| Formula | Symmetry | System | Method | Remark | Result | lab value |
|---|---|---|---|---|---|---|
| tetragonal YMnAs2 | No. 129 | - | MACE-MPA-0 (machine-learned potential) | - | mean atomic volume 19 Å³/atom | - |
| PdPtTe2 | R3m | - | PET-MAD-S 1.6 (machine-learned potential) | without LO-TO splitting | top zone-centre optical mode 191 cm-1 | - |
| GaAlSb2 | R3m | neutral Sb vacancy (next to 1 Al and 3 Ga), 28-atom cell | GGA-PBE | - | average displacement of first-nearest-neighbor atoms away from the defect site -0.133 Å; maximum atomic displacement in the host lattice 0.653 Å | - |
| (100) tetragonal LaRhSi3 surface | No. 107 | slab thickness = 8.5 Å | GGA-PBE | - | D(E) averaged from about 0.2 eV below to about 0.2 eV above E_F 0.447 states/eV per atom | - |
| (100) orthorhombic TaVP2 surface | No. 44 | slab thickness = 4.9 Å | vdW-DF | - | vacuum work function 4.5 eV | - |
| (010) monoclinic Ga2AlP2As surface | No. 8 | slab thickness = 3.9 Å | PBE0@PBE | - | calculated E_g^dir 3.475 eV | - |
| (010) monoclinic SiSn surface | No. 8 | 4.2 Å thick hydrogen-passivated film | r²SCAN | - | electron affinity (EA) 3.0 eV | - |
| (0001) β-Si3N4 surface | No. 176 | slab thickness = 5.8 Å | PET-OMAD-S (machine-learned potential) | - | surface energy per unit area 2.7 J/m2 | Si3N4 (phase not stated): mean surface energy = 1.8 J/m² (clean powder surface) |